Simulation summary

crystal  symmetry  functional  remark  E_mix (ref. SnSi2CGe2 and PbSi2CGe2, both P3m1) [meV per atom]
SnPbSi4C2Ge4  Cm, monoclinic  HSE06 hybrid DFT  doubtful: it includes the strain energy of another functional's geometry  -1.402